Computed values

r²SCAN+rVV10 run on RbPtP (space group P-6m2) finished: visible light transmittance of a 10 nm film = 54 %
r²SCAN + SOC run on La2CrRh3As4 (space group P-4m2) finished: magnetocrystalline anisotropy constant = 0.75 MJ/m³, magnetocrystalline anisotropy energy = 0.89 meV per magnetic atom
r²SCAN + SOC run on MnNiSi (space group P-62m) finished: Mn orbital moment for magnetization along the c axis = 0.017 μB, orbital contribution to the Mn magnetic moment with spins oriented along the a axis = 0.013 μB
r²SCAN run on YAuSe2 (space group Pc), 197Au Mössbauer spectrum finished: quadrupolar splitting for Au = -3.10 mm/s, main component Vzz of the EFG tensor at Au = -26.9 ×10²¹ V/m², EFG asymmetry parameter η at the Au site = 0.73
r²SCAN + SOC run on CaTiSb (space group P4/nmm) finished: Ti orbital moment for magnetization along the c axis = -0.016 μB
r²SCAN with HSE06 band edges run on cubic BaSnO3, Cl_O, in the growth that favours it most (remark: further charges may be stable) finished: defect formation energy E^f for a mid-gap Fermi level = 1.43 eV
HSE06 + SOC run on Al0.1875Ga0.8125P0.6875Sb0.3125–Ge heterointerface, (110) orientation, at the in-plane lattice constant of Ge (remark: this method failed a lab check: barrier for electrons) finished: barrier height for electrons going from Al0.1875Ga0.8125P0.6875Sb0.3125 to Ge = -0.308 eV
r²SCAN + SOC run on Cs3Bi2Br9 (space group P-3m1) finished: undoped electrical conductivity over relaxation time along the a axis at 900 K = 4.5e-05 ×10¹⁸ per Ω m s, intrinsic σ/τ along c at 900 K = 4.2e-05 ×10¹⁸ per Ω m s
r²SCAN with HSE06 band edges run on La4Si2O7S3 (space group I4_1/amd), v_La, site 16h at 0 0.01 0.34, in the growth that favours it most finished: formation energy at the VBM for charge state +2 = 1.89 eV
r²SCAN with HSE06 band edges run on NZP-type SrZr4(PO4)6, Nb_Zr, site 6c at 0 0 0.36 finished: zero-phonon line energy E_ZPL for capture of a hole by the defect with charge 0 = 4.22 eV
HSE06 + SOC run on Bi3AsSe3 (space group P2_1/m) finished: Seebeck coefficient S (undoped, DOS scattering, 300 K) = -11 μV K⁻¹
r²SCAN run on Ba4CaAg (space group P4/mmm) finished: cohesive energy = 2.27 eV/atom, electronic DOS g(EF) = 0.55 per eV per atom, unrenormalised electronic heat capacity coefficient = 7.86 mJ/(mol K²), mass density = 3.79 g cm⁻³
r²SCAN + SOC run on TlMnO3 (space group C2/c) finished: Mn orbital magnetic moment (spin quantization axis along b) = -0.014 μB, Mn orbital magnetic moment (spin quantization axis along [0.38 0 1]) = -0.011 μB
r²SCAN + SOC run on MnMoO4 (space group Cmcm) finished: magnetocrystalline anisotropy constant = 0.0006 MJ/m³, magnetocrystalline anisotropy energy = 0.0003 meV per magnetic atom
r²SCAN + SOC run on Ac2Mn2O3Se2 (space group I4/mmm) finished: Mn orbital moment for magnetization along the c axis = 0.005 μB, orbital contribution to the Mn magnetic moment with spins oriented along the a axis = 0.008 μB
a learned potential run on glassy As11Sb13Se57.8Te18.2 (remark: the network and its density may be an artifact of the potential) finished: average CN = 2.323
r²SCAN+rVV10 run on Ba5AuI5 (space group C2/m) finished: minimum Ba–Au interatomic distance = 3.17 Å, minimum Ba–I interatomic distance = 3.46 Å
r²SCAN+rVV10 with HSE06 band edges run on Fdd2 PdF4(100) on P3221 SiO2(10-10) finished: barrier height for holes going from PdF4 to SiO2 = 0.47 eV, barrier height for electrons going from SiO2 to PdF4 = -4.45 eV
r²SCAN + SOC run on Fe4Co (space group R-3m) finished: magnetocrystalline anisotropy constant = 0.029 MJ/m³, magnetocrystalline anisotropy energy = 0.0021 meV per magnetic atom
r²SCAN+rVV10 run on RbHgInCl4 (space group P2_1/m) finished: main component Vzz of the EFG tensor at Hg = 4.86 ×10²¹ V/m², EFG asymmetry parameter η at the Hg site = 0.38
GW (G0W0@r²SCAN) run on Cs2AgAuCl6 (space group I4/mmm) finished: computed E_gap = 1.18 eV
r²SCAN + SOC run on YFe2Al3 (space group Cmcm) finished: orbital contribution to the Y magnetic moment with spins oriented along the a axis = -0.003 μB, orbital contribution to the Fe magnetic moment with spins oriented along the a axis = 0.058 μB, Y orbital moment for magnetization along the c axis = -0.012 μB, Fe orbital moment for magnetization along the c axis = 0.064 μB
HSE run on alpha-SnO (space group P4/nmm), F on O's site next to interstitial H finished: E_bind (EF at midgap, > 0 is attractive) = 0.06 eV, E_bind (EF at the CBM, > 0 is attractive) = 0.71 eV, E_bind (neutral defects, > 0 is attractive) = 0.71 eV
r²SCAN run on amorphous TiO2, Pd on Ti's site, mean over sites (remark: the same calculation in HSE06 failed its lab check; a learned potential made the glass) finished: (1-/2-) thermodynamic transition level above the valence band edge = 1.53 eV, (2-/3-) thermodynamic transition level above the valence band edge = 2.63 eV, (3-/4-) thermodynamic transition level above the valence band edge = 2.88 eV
r²SCAN run on YMg3Cu (space group Cmmm) finished: interstitial electron count per f.u. = 0.20
r²SCAN run on Ba6PdAg (space group R-3) finished: degree of transport spin polarisation = 12 %
r²SCAN run on SrMg11Au (space group C2/m) finished: absolute value of eQV_zz/h at the gold nucleus = 32.7 MHz, highest nuclear quadrupole resonance frequency of gold = 16.4 MHz
r²SCAN run on CuAuGa2 (space group Imm2) finished: main component Vzz of the EFG tensor at Au = -9.29 ×10²¹ V/m², EFG asymmetry parameter η at the Au site = 0.58
r²SCAN + SOC run on La2Ti4O11 (space group C2/c), n-type carriers (remark: The electrons are so heavy that they may hop rather than move in bands, which the calculation assumes) finished: maximum power factor per unit relaxation time (PF/τ) at 300 K = 8.3 ×10¹⁰ W/(m K² s), maximum power factor per unit relaxation time (PF/τ) at 600 K = 8.0 ×10¹⁰ W/(m K² s), maximum power factor per unit relaxation time (PF/τ) at 900 K = 7.6 ×10¹⁰ W/(m K² s)
r²SCAN+rVV10 run on Ba4RhCl3 (space group P2/c) finished: E_hull = 41 meV per atom, cohesive energy = 4.08 eV/atom, mass density = 4.65 g cm⁻³
r²SCAN run on Ca4TaN4 (space group P-1) finished: tantalum 5d occupation number per atom = 2.9, Ta 5d-band center vs. VBM (occupied states) = -4.50 eV, nitrogen 2p occupation number per atom = 4.6, N 2p-band center vs. VBM (occupied states) = -3.64 eV
r²SCAN with HSE06 band edges run on AlSnSbO6 (space group P-31c), Mn_Sn, in the growth that favours it most (remark: further charges may be stable) finished: defect formation energy E^f for a mid-gap Fermi level = 1.52 eV